Simulation summary

We ran LAK on r²SCAN geometries on an O atom (bonded to 4 In; 2.94 Å from the defect) at an O vacancy (charge 0; the missing O was bonded to 2 In and 1 Ga; nearest metals In at 1.7 Å, In at 1.9 Å, Ga at 2.3 Å, In at 3.3 Å and In at 3.7 Å) in amorphous In-Ga-Zn-O (In:Ga:Zn = 3:1:2) (remark: such values missed their lab check; a learned potential made the glass; it may ionize in a larger cell; the sign means little, as η is near 1) and found that its quadrupole coupling C_Q of ¹⁷O is -1.84 MHz.
When an O atom (bonded to 1 In, 1 Ga and 1 Zn; 2.49 Å from the defect) at an O vacancy (charge +2; the missing O was bonded to 1 In, 1 Ga and 2 Zn; nearest metals Zn at 2.2 Å, In at 2.5 Å, Ga at 2.7 Å, Zn at 3.0 Å and In at 3.5 Å) in a-InGaZnO4 model prepared by cooling at 3 K/ps is calculated with LAK on r²SCAN geometries (remark: such values missed their lab check; a learned potential made the glass; includes a lasting rearrangement of the glass), the quadrupole coupling C_Q of ¹⁷O is 5.03 MHz.
We ran HSE06 on r²SCAN geometries on an O atom (bonded to 1 Ga and 3 Zn; 3.57 Å from the defect) at an O vacancy (charge 0; the missing O was bonded to 4 Zn; nearest metals Zn at 1.4 Å, Zn at 1.9 Å, Zn at 1.9 Å, Ga at 3.3 Å and Zn at 3.5 Å) in amorphous gallium-zinc oxide (1:5 Ga:Zn) (remark: such values missed their lab check; a learned potential made the glass) and found that its quadrupole coupling C_Q of ¹⁷O is -2.51 MHz.
We ran HSE06 on r²SCAN geometries on an O atom (bonded to 2 In, 1 Ga and 1 Zn at 1.89 to 2.36 Å) in amorphous In-Ga-Zn-O (In:Ga:Zn = 2:1:3) (sample 2, generated by quenching, no defect introduced) (remark: such values missed their lab check; a learned potential made the glass) and found that its quadrupole coupling C_Q of ¹⁷O is 2.86 MHz.
We ran r²SCAN with semicore states on an O atom (bonded to 3 In at 2.07 to 2.20 Å) in amorphous In-Ga-Zn oxide (In:Ga:Zn = 2:1:2) (defect-free, quenched sample 1) (remark: such values missed their lab check; a learned potential made the glass) and found that its quadrupole coupling C_Q of ¹⁷O is 4.27 MHz.
When an O atom (bonded to 2 In and 1 Zn; to 2 In and 2 Zn without the defect; 2.54 Å from the defect) at an O vacancy holding one H (charge +1; as H on metal; the missing O was bonded to 2 In and 2 Zn; nearest metals Zn at 1.8 Å, Zn at 2.3 Å, In at 2.5 Å, In at 2.6 Å and Zn at 2.8 Å) in amorphous indium-zinc oxide (1:3 In:Zn) is calculated with LAK on r²SCAN geometries (remark: such values missed their lab check; a learned potential made the glass), the quadrupole coupling C_Q of ¹⁷O is 4.32 MHz.
We ran r2SCAN on an O atom (bonded to 2 In and 2 Zn at 1.97 to 2.40 Å) in amorphous In-Zn oxide (In:Zn = 1:1) (defect-free, quenched sample 2) (remark: such values missed their lab check; a learned potential made the glass) and found that its quadrupole coupling C_Q of ¹⁷O is 3.73 MHz and its field-gradient asymmetry η is 0.39.
We ran r2SCAN on an O atom (of a hydroxyl; neighbours Zn at 2.10 Å (which has 4 O), In at 2.18 Å (6 O), In at 2.35 Å (5 O); H at 0.996 Å; 1.0 Å from the defect) at interstitial H (charge +1; as a hydroxyl; nearest metals Zn at 2.2 Å, Zn at 2.5 Å, In at 2.6 Å, In at 2.8 Å and In at 2.8 Å) in amorphous In-Ga-Zn-O (In:Ga:Zn = 1:1:2) (remark: such values missed their lab check; a learned potential made the glass) and found that its quadrupole coupling C_Q of ¹⁷O is -4.29 MHz and its field-gradient asymmetry η is 0.57.
When an O atom (bonded to 3 In; 3.65 Å from the defect) at an O vacancy (charge +2; the missing O was bonded to 1 In, 1 Ga and 1 Zn; nearest metals Zn at 2.1 Å, Ga at 2.4 Å, In at 2.5 Å, In at 3.0 Å and Zn at 3.0 Å) in amorphous In-Ga-Zn oxide (In:Ga:Zn = 4:2:3) is calculated with LAK on r²SCAN geometries (remark: such values missed their lab check; a learned potential made the glass), the quadrupole coupling C_Q of ¹⁷O is 3.72 MHz.
When an O atom (bonded to 4 In; 3.61 Å from the defect) at interstitial H (charge -1; as a hydroxyl; nearest metals Zn at 2.7 Å, In at 2.8 Å, In at 2.8 Å, In at 2.8 Å and Zn at 2.9 Å) in amorphous In-Ga-Zn-O (In:Ga:Zn = 5:1:3) is calculated with LAK on r²SCAN geometries (remark: such values missed their lab check; a learned potential made the glass; it may ionize in a larger cell; metals trap two of the electrons, and in HSE06 such forms are almost never as stable as charge +1; includes a lasting rearrangement of the glass), the quadrupole coupling C_Q of ¹⁷O is 1.75 MHz.
We ran LAK on r²SCAN geometries on an O atom (bonded to 1 Ga and 3 Zn; 3.73 Å from the defect) at interstitial H (charge -1; as a hydroxyl; nearest metals Zn at 2.4 Å, Ga at 2.4 Å, Zn at 2.4 Å, Zn at 2.7 Å and Zn at 2.7 Å) in amorphous gallium-zinc oxide (1:2 Ga:Zn) (remark: such values missed their lab check; a learned potential made the glass; metals trap two of the electrons, and in HSE06 such forms are almost never as stable as charge +1; the sign means little, as η is near 1) and found that its quadrupole coupling C_Q of ¹⁷O is -2.42 MHz.
When an O atom (bonded to 1 In and 2 Ga at 1.89 to 2.25 Å) in amorphous indium-gallium oxide (1:2 In:Ga) (sample 2, generated by quenching, no defect introduced) is calculated with r2SCAN (remark: such values missed their lab check; a learned potential made the glass), the quadrupole coupling C_Q of ¹⁷O is -3.16 MHz and the field-gradient asymmetry η is 0.87.
When an O atom (of a hydroxyl; neighbours Ga at 1.92 Å (which has 4 O), Ga at 1.93 Å (5 O); H at 0.968 Å; 0.97 Å from the defect) at interstitial H (charge +1; as a hydroxyl; nearest metals Ga at 2.5 Å, Ga at 2.6 Å, Ga at 2.9 Å, Ga at 3.0 Å and Ga at 3.3 Å) in non-crystalline Ga2O3 is calculated with r2SCAN (remark: such values missed their lab check; a learned potential made the glass; the sign means little, as η is near 1), the quadrupole coupling C_Q of ¹⁷O is 7.41 MHz and the field-gradient asymmetry η is 0.93.
When an O atom (bonded to 2 In and 1 Zn; to 2 In, 1 Ga and 1 Zn without the defect; 3.10 Å from the defect) at interstitial H (charge -1; as a hydroxyl; nearest metals Ga at 2.4 Å, Ga at 2.4 Å, Ga at 2.5 Å, In at 2.7 Å and In at 2.9 Å) in amorphous In-Ga-Zn-O (In:Ga:Zn = 1:4:1) is calculated with r2SCAN (remark: such values missed their lab check; a learned potential made the glass; metals trap two of the electrons, and in HSE06 such forms are almost never as stable as charge +1; includes a lasting rearrangement of the glass), the quadrupole coupling C_Q of ¹⁷O is 4.88 MHz and the field-gradient asymmetry η is 0.30.
When an O atom (bonded to 3 In; 2.67 Å from the defect) at interstitial H (charge -1; as a hydroxyl; nearest metals Ga at 2.4 Å, In at 2.7 Å, In at 2.7 Å, In at 2.8 Å and In at 2.8 Å) in amorphous In-Ga-Zn-O (In:Ga:Zn = 2:1:1) is calculated with LAK on r²SCAN geometries (remark: such values missed their lab check; a learned potential made the glass; metals trap two of the electrons, and in HSE06 such forms are almost never as stable as charge +1), the quadrupole coupling C_Q of ¹⁷O is 4.17 MHz.
We ran r2SCAN on an O atom (neighbours Zn at 1.95 Å (which has 4 O), Zn at 2.03 Å (4 O), Zn at 2.08 Å (3 O), In at 2.21 Å (5 O); 2.55 Å from the defect) at interstitial H (charge -1; as H on metal; nearest metals Zn at 1.7 Å, Zn at 1.8 Å, Zn at 2.7 Å, Zn at 3.1 Å and Zn at 3.2 Å) in amorphous In-Ga-Zn-O (In:Ga:Zn = 5:1:6) (remark: such values missed their lab check; a learned potential made the glass; usually not the lowest form at this charge) and found that its quadrupole coupling C_Q of ¹⁷O is -2.20 MHz and its field-gradient asymmetry η is 0.28.
We ran LAK on r²SCAN geometries on an O atom (bonded to 2 In and 1 Ga; 3.95 Å from the defect) at an O vacancy holding one H (charge -1; as H on metal; the missing O was bonded to 1 In and 2 Ga; nearest metals Ga at 1.9 Å, Ga at 2.0 Å, In at 2.2 Å, In at 3.1 Å and Ga at 3.2 Å) in amorphous indium-gallium oxide (1:1 In:Ga) (remark: such values missed their lab check; a learned potential made the glass; it may ionize in a larger cell; metals trap two of the electrons, and in HSE06 such forms are almost never as stable as charge +1) and found that its quadrupole coupling C_Q of ¹⁷O is 4.72 MHz.
We ran HSE06 on r²SCAN geometries on an O atom (bonded to 2 In and 2 Ga at 1.91 to 2.26 Å) in amorphous indium-gallium oxide (2:1 In:Ga) (sample 1, generated by quenching, no defect introduced) (remark: such values missed their lab check; a learned potential made the glass) and found that its quadrupole coupling C_Q of ¹⁷O is 2.33 MHz.
When an O atom (bonded to 3 In and 1 Ga at 1.89 to 2.32 Å) in amorphous In-Ga-Zn-O (In:Ga:Zn = 2:2:1) (sample 7, generated by quenching, no defect introduced) is calculated with r²SCAN with semicore states (remark: such values missed their lab check; a learned potential made the glass), the quadrupole coupling C_Q of ¹⁷O is -2.90 MHz.
We ran r2SCAN on an O atom (bonded to 2 In, 1 Ga and 1 Zn; 3.52 Å from the defect) at an O vacancy (charge +2; the missing O was bonded to 2 In, 1 Ga and 1 Zn; nearest metals Zn at 1.9 Å, In at 2.3 Å, In at 2.5 Å, Ga at 2.5 Å and Ga at 3.6 Å) in amorphous In-Ga-Zn-O (In:Ga:Zn = 10:1:1) (remark: such values missed their lab check; a learned potential made the glass) and found that its quadrupole coupling C_Q of ¹⁷O is 2.83 MHz and its field-gradient asymmetry η is 0.14.
When an O atom (bonded to 4 In at 2.10 to 2.35 Å) in amorphous In-Ga-Zn-O (In:Ga:Zn = 3:1:1) (sample 2, generated by quenching, no defect introduced) is calculated with r²SCAN with semicore states (remark: such values missed their lab check; a learned potential made the glass), the quadrupole coupling C_Q of ¹⁷O is 3.16 MHz.
We ran r2SCAN on an O atom (bonded to 2 Ga and 1 Zn; 3.84 Å from the defect) at an O vacancy holding two H (charge 0; as two H on metals; the missing O was bonded to 2 In and 1 Ga; nearest metals In at 1.8 Å, Ga at 1.8 Å, In at 2.3 Å, Ga at 3.1 Å and Ga at 3.2 Å) in amorphous In-Ga-Zn-O (In:Ga:Zn = 1:3:2) (remark: such values missed their lab check; a learned potential made the glass) and found that its quadrupole coupling C_Q of ¹⁷O is 5.36 MHz and its field-gradient asymmetry η is 0.49.
When an O atom (neighbours Zn at 1.88 Å (which has 4 O), Zn at 1.92 Å (4 O), In at 2.27 Å (6 O), Zn at 2.47 Å (4 O); 2.57 Å from the defect) at an O vacancy holding one H (charge -1; as H on metal; the missing O was bonded to 4 Zn; nearest metals Zn at 1.1 Å, Zn at 1.6 Å, Zn at 2.2 Å, Zn at 3.2 Å and Zn at 3.3 Å) in amorphous In-Ga-Zn-O (In:Ga:Zn = 1:1:4) is calculated with HSE06 on r²SCAN geometries (remark: such values missed their lab check; a learned potential made the glass; metals trap two of the electrons, and in HSE06 such forms are almost never as stable as charge +1; includes a lasting rearrangement of the glass), the quadrupole coupling C_Q of ¹⁷O is -1.09 MHz and the field-gradient asymmetry η is 0.47.
We ran HSE06 on r²SCAN geometries on an O atom (of a hydroxyl; neighbours Zn at 1.99 Å (which has 4 O), Zn at 2.02 Å (4 O), Zn at 2.14 Å (4 O); H at 0.966 Å; 0.97 Å from the defect) at interstitial H (charge -1; as a hydroxyl; nearest metals Zn at 2.5 Å, Zn at 2.5 Å, Zn at 2.5 Å, Ga at 3.2 Å and Ga at 3.2 Å) in amorphous In-Ga-Zn-O (In:Ga:Zn = 1:2:1) (remark: such values missed their lab check; a learned potential made the glass; metals trap two of the electrons, and in HSE06 such forms are almost never as stable as charge +1; includes a lasting rearrangement of the glass) and found that its quadrupole coupling C_Q of ¹⁷O is -6.46 MHz and its field-gradient asymmetry η is 0.22.
When an O atom (bonded to 4 In at 2.10 to 2.31 Å) (the higher in coupling of 2 such) in amorphous indium-gallium oxide (3:1 In:Ga) (sample 4, generated by quenching, no defect introduced) is calculated with r2SCAN (remark: such values missed their lab check; a learned potential made the glass), the quadrupole coupling C_Q of ¹⁷O is -1.96 MHz and the field-gradient asymmetry η is 0.60.
When an O atom (bonded to 1 In, 1 Ga and 2 Zn; 3.72 Å from the defect) at an O vacancy holding one H (charge +1; as H on metal; the missing O was bonded to 1 In, 2 Ga and 1 Zn; nearest metals Ga at 2.0 Å, Ga at 2.2 Å, Zn at 2.2 Å, In at 2.6 Å and Ga at 2.9 Å) in amorphous In-Ga-Zn-O (In:Ga:Zn = 2:3:1) is calculated with LAK on r²SCAN geometries (remark: such values missed their lab check; a learned potential made the glass; includes a lasting rearrangement of the glass; the sign means little, as η is near 1), the quadrupole coupling C_Q of ¹⁷O is -2.59 MHz.